Calculated properties

[WC] LiVF4 (space group Cmmm), (010) surface, 10.0 Å film: surface energy per unit area = 0.17 J/m2
[GGA-PBEsol] HgSn3SbAs (space group P21/m), (001) surface, 8.9 Å film: surface energy per unit area = 0.41 J/m2